crystal & system & theory & mass per unit volume [g/cm^3] & effective polar phonon frequency [cm-1] \\
\hline
monoclinic (P21/c) Hf0.5Zr0.5O2 with Y on 6.25% of the cation sites and Ta on 6.25% of the cation sites & clamped to the polar phase's (001) plane at 0% biaxial strain, in its own lowest orientation, one quasi-random Hf14Zr14Y2Ta2O64 cell & r²SCAN+rVV10 & 8.023 & 343 \\